{"compound": "AlRu", "space_group": "Pm-3m, No. 221", "system": "(110)[001] shear with a fixed superimposed hydrostatic pressure of 4 GPa, other stresses relaxed to their hydrostatic values, stress and strain in excess of the hydrostatic preload", "method": "PBEsol", "remark": "not checked against measurements; in r2SCAN an instability sets in before the peak", "ideal shear strength (first peak of the true stress) [GPa]": 19.8, "engineering shear strain at the peak stress [%]": 24.5}
{"compound": "gas-phase DEA reaction RuFCl + e⁻ → RuF⁻ + Cl", "method": "B2GP-PLYP-D3(BJ)//ωB97X-D3(BJ)", "remark": "not checked against measurements", "thermochemical threshold energy at 0 K [eV]": 2.91}
{"compound": "gaseous Se(SiH3)", "system": "name: (silyl)selenium", "method": "B2GP-PLYP-D3(BJ)//ωB97X-D3(BJ)", "remark": "not checked against measurements", "vertical ionization energy [eV]": 9.28, "adiabatic ionization energy [eV]": 9.04, "vertical electron affinity [eV]": 2.42, "adiabatic electron affinity [eV]": 2.59, "anion vertical detachment energy [eV]": 2.77}
{"compound": "tetragonal (P42/nmc) ZrO2 with Ce on 6.25% of the cation sites", "system": "clamped to the polar phase's (111) plane at +2% biaxial strain, in its own lowest orientation, one quasi-random Zr30Ce2O64 cell", "method": "PBEsol", "remark": "not checked against measurements; the tetragonal cell is distorted, and is tetragonal only on average", "mean optical permittivity": 5.65}
{"compound": "hydrolytic Si–N scission by liquid H2O in a Si(NHSiH3)2(NH2)-NH2 cluster representing silicon nitride", "system": "+3 explicit H2O, pure H2O, associative, not the lowest path found", "method": "r2SCAN-D4/SMD//B3LYP-D4", "remark": "this method missed its lab check; ωB97M-V's Si-N barriers are far below those from measured etch rates", "Gibbs energy barrier at 25 °C (largest rise from the reactants or any minimum reached first) [kJ/mol]": 69.8}
{"compound": "the gas-phase dissociative ionization e⁻ + SnCl3(NEt2) → SnCl2(NEt2)⁺ (as loosely held pieces) + Cl + 2 e⁻", "method": "ωB97M-V//ωB97X-D3(BJ)", "remark": "not checked against measurements", "thermochemical threshold energy at 0 K [eV]": 9.33}
{"compound": "Sb at the Sn site of monolayer SnSe in its puckered, phosphorene-type phase (free-standing)", "method": "r2SCAN+rVV10 + spin-orbit coupling", "remark": "one charge is never the lowest in HSE06 (negative U); such values missed their lab check", "transition level above valence band (+1/0) [eV]": 0.95, "transition level below conduction band (+1/0) [eV]": 0.35, "transition level relative to the vacuum level (+1/0) [eV]": -3.70, "transition level above valence band (0/-1) [eV]": 0.78, "transition level below conduction band (0/-1) [eV]": 0.52, "transition level relative to the vacuum level (0/-1) [eV]": -3.86}
{"compound": "gaseous HfI4", "system": "10 Pa in 100 Pa of N2", "method": "unimolecular rate theory on r2SCAN-D4//PBE0-D3(BJ)", "remark": "the same calculation in ωB97M-V missed its lab check on main-group rates", "log10 of an upper bound on the total one-step unimolecular decomposition rate in s⁻¹ (100 °C)": -31.6, "log10 of an upper bound on the total one-step unimolecular decomposition rate in s⁻¹ (200 °C)": -21.5, "log10 of an upper bound on the total one-step unimolecular decomposition rate in s⁻¹ (300 °C)": -15.2, "log10 of an upper bound on the total one-step unimolecular decomposition rate in s⁻¹ (400 °C)": -11.0}
{"compound": "Al(110) + 6.7 O/nm² (adsorbed on the bare surface)", "system": "removal of one surface atom as Al(g), surface unit cell of 0.90 nm²", "method": "RPBE//r2SCAN+rVV10", "remark": "not checked against measurements; a rebuilt layer, which a real surface needn't reach; an upper bound", "removal energy (at the easiest site found, with any ligands taken from the surface) [eV]": 4.04}
{"compound": "am-InGaZnO4", "system": "H atom (of a hydroxyl; nearest O at 0.987 and 1.88 Å; its O has Zn at 2.04 Å (which has 4 O), Zn at 2.09 Å (5 O), In at 2.15 Å (6 O)) at interstitial H (charge +1; as a hydroxyl; nearest metals Zn at 2.4 Å, Zn at 2.5 Å, Zn at 2.6 Å, In at 2.7 Å and Zn at 2.9 Å)", "method": "r2SCAN", "remark": "such values missed their lab check, which had only other elements; a learned potential made the glass; includes a lasting rearrangement of the glass", "quadrupole coupling C_Q of ²H [MHz]": 0.226, "field-gradient asymmetry η": 0.03}
{"compound": "Ta", "space_group": "Im-3m, No. 229", "system": "Ir solute atom at an Ta lattice site, coherent TB on (112),, after a lateral shift from the ideal structure", "method": "r2SCAN", "Bader charge of Ir (on the site nearest the fault plane) [e]": -1.93, "distance from Ir to its nearest atom (on the site nearest the fault plane) [Å]": 2.774, "Bader charge of Ir (far from the fault) [e]": -1.98, "distance from Ir to its nearest atom (far from the fault) [Å]": 2.815, "relaxation volume (far from the fault) [Å³]": -5.6}
{"compound": "hydroxylated m-HfO2(-111) slab with 2.3 singly coordinated and 2.3 bridge-bonded OH groups per nm² of surface", "system": "F atom (bonded to Mo; F-Mo 1.83 Å; one of 2 alike) of intact adsorbed MoF6, areal coverage of 0.76 per square nanometer", "method": "HSE06 ΔSCF on r2SCAN+rVV10 geometries", "remark": "its lab check passed, but had no case like this; partly dissociated, with a bond stretched by over 18%", "core-level F 1s binding energy (from the vacuum level of the adsorbate-free surface, calibrated to one measured line) [eV]": 690.13}
{"compound": "P-doped amorphous SiO2 (PSG) with eight Si atoms for every P atom (simulation cell Si32P4O74)", "system": "reaction Si-O + H2O → Si-OH + H-O of one molecule with one Si-O bond, at one 1.65 Å bond picked for a low product, with the attacked Si bonded to 4 O, and the leaving O to 1 P and 1 Si at an angle of 130° to the bond, with the molecule beside it, before it reacts", "method": "r2SCAN+rVV10", "remark": "the glass is a bond-switching model", "distance from the attacked Si to the leaving O [Å]": 1.65, "distance from the attacked Si to the molecule's O [Å]": 3.71, "distance from the molecule's O to the transferred H [Å]": 0.97, "distance from the leaving O to the transferred H [Å]": 3.21}
{"compound": "the gas-phase reaction TeMe(NH2) → TeMe + NH2", "method": "a collision-limit estimate on ωB97M-V//PBE0-D3(BJ)", "remark": "not checked against measurements; spin-orbit coupling is treated only roughly", "log10 of an upper bound on the high-pressure rate constant in s⁻¹ (200 °C)": -6.1, "log10 of an upper bound on the high-pressure rate constant in s⁻¹ (300 °C)": -2.0, "log10 of an upper bound on the high-pressure rate constant in s⁻¹ (400 °C)": 0.9}
{"compound": "a-Al2O3 with a surface OH coverage of 7.2 per nm²", "system": "inhibitor layer of tris(dimethylamino)(methyl)silane (bound by SiMe(NMe2)3 + H* → SiC5H15N2* + C2H7N), 1.11 nm² surface unit cell", "method": "HSE06-D3(BJ)//r2SCAN+rVV10", "remark": "r2SCAN+rVV10 missed its lab check on layers' densities and losses; one patch of a glass that a learned potential made; the full layer is bonded otherwise than a lone molecule; the slab has a lower form", "saturation coverage (until sites run out or further molecules gain over 0.7 eV less than the first) [molecules per nm²]": 1.8}
{"compound": "the reaction SiH2I2* → SiHI2* + H* on Si-terminated ZrSi2(021) (axes c < a < b)", "method": "harmonic transition-state theory on RPBE//rev-vdW-DF2", "remark": "no saddle, as the path falls straight to the products; further bonds break past the saddle; the reactant is unbound in this method, so this means little", "log10 of the forward rate constant in s⁻¹ (200 °C)": 12.2, "log10 of the forward rate constant in s⁻¹ (300 °C)": 12.2, "log10 of the forward rate constant in s⁻¹ (400 °C)": 12.2}